Simulation summary

MACE-MPA-0 (machine-learned potential) predicts that MgLiCsTe2 (C2/m) has a lowest ω_opt(Γ) (< 0 if imaginary) of 34.96 cm-1.

RS-DDH predicts that AuAl2S3I (Cm) has a computed band-gap energy of 2.65 eV.